hybrid DFT (HSE06) gives the neutral S vacancy (next to 2 Bi and 4 Sb) in a sheet of BiSbSTe₂ (cell size N_atoms = 20) an electron affinity of 3.91 eV.
PBE+D3(BJ) predicts that a two-dimensional crystal of rhombohedral GaTlSeTe (R3m) (1L nanosheet) (remark: doubtful) has an electron affinity of 4.82 eV.
HSE06@PBE predicts that the (110) surface of KNaSe (F-43m) (7.7 Å film) has an electron affinity of 2.01 eV.
DFT (PBEsol) predicts that the (001) surface of cubic HfTe₂ (hafnium ditelluride) (Fd3̄m) (8.4 Å thick film) has an electron affinity of 5.02 eV.
DFT (r2SCAN) gives the (112̄0) surface of rhombohedral InAl₃AsSb₃ (R3m) (17.3 Å thick film) an electron affinity of 4.14 eV.
HSE06@PBE gives the (110) surface of K2Se3 (Cmc21) (17.9 Å film) an electron affinity of 3.26 eV.
HSE06@PBE gives the (10-10) surface of GaAl5N6 (P31m) (9.4 Å film) an electron affinity of 2.65 eV.
PBEsol+D3 predicts that the (11-20) surface of Al2NP (P3m1) (3.5 Å film) has an electron affinity of 2.97 eV.
In the lab, ZnTe (F-43m) shows an electron affinity of 3.5 eV (300 K). DFT (LDA) predicts that the (110) surface of sphalerite zinc telluride (8.7 Å thick film) has an electron affinity of 3.27 eV.
DFT (PBEsol) gives the (11-20) surface of Mg2Zn2S3Se (P3m1) (3.9 Å film) an electron affinity of 3.39 eV.
HSE06@PBE predicts that the (100) surface of orthorhombic CsCNS (Pnma) (8.2 Å thick film) has an electron affinity of 1.13 eV.
DFT (LDA) predicts that the (110) surface of zinc-blende boron arsenide (10.2 Å thick film) has an electron affinity of 4.85 eV.
Measurements on SnO2 (P42/mnm) find an electron affinity of 5 eV. DFT (PBE) gives the (001) surface of columbite-type stannic oxide (10.5 Å thick film) an electron affinity of 6.61 eV.
vdW-DF2 predicts that the (11-20) surface of CdZnSe2 (P3m1) (6.2 Å film) has an electron affinity of 4.57 eV.
DFT (r2SCAN) predicts that the (001) surface of BC8 carbon (8.9 Å thick hydrogen-passivated film) has an electron affinity of 0.54 eV.
HSEsol predicts that Te-site Se in a sheet of WTe₂ (tungsten telluride) (1/24 substitution) has an electron affinity of 3.39 eV.